Calculated properties

crystal & space group & system & functional & remark & result \\
\hline
BaAgTeF & P4/nmm & silver antisite on the barium site & DFT-HSE06 & - & transition level above valence band (0/-1) 0.07 eV; transition level below conduction band (0/-1) 2.45 eV \\
ordered Mg$_{0.25}$Hg$_{0.25}$Zn$_{0.5}$Se & I$\bar{4}$2m & lithium-on-mercury substitution & DFT-HSE06 & further charges may be stable & transition level above valence band (0/-1) 0.08 eV; transition level below conduction band (0/-1) 1.90 eV \\
bixbyite In2O3 & Ia-3 & F on O's site next to Mo on In's site & PBE0 & - & transition level above valence band (+4/+3) 1.67 eV; transition level above valence band (+3/+2) 2.35 eV \\
Ge$_4$Se$_9$ & Pca2$_1$ & germanium-site vacancy, crystallographic site 4a located at 0.17, 0.81, 0.92 & DFT-HSE06 & - & transition level above valence band (0/-2) 1.77 eV; transition level below conduction band (0/-2) 0.58 eV \\
AsS & Pbcn & fluorine-on-sulfur substitution, 8d site (0.13, 0.12, 0.45) & DD-RSH-CAM & - & transition level above valence band (+1/-1) 0.79 eV; transition level below conduction band (+1/-1) 0.48 eV \\
CaF2 & Fm-3m & O on F's site next to a vacancy of Ca & PBE0 & the host may rearrange around O_F–v_Ca(-1); O_F–v_Ca can rearrange into a lower defect & transition level above valence band (-1/-2) 4.12 eV \\
CaGeO$_3$ perovskite & Pnma & lithium-on-calcium substitution & DD-RSH-CAM & further charges may be stable & transition level above valence band (+1/-1) 1.69 eV; transition level below conduction band (+1/-1) 3.49 eV \\
antiperovskite K$_3$OI & - & native oxygen interstitial & DFT-HSE06 & further charges may be stable & transition level above valence band (0/-1) 2.04 eV; transition level below conduction band (0/-1) 0.33 eV; transition level above valence band (-1/-2) 2.25 eV; transition level below conduction band (-1/-2) 0.13 eV \\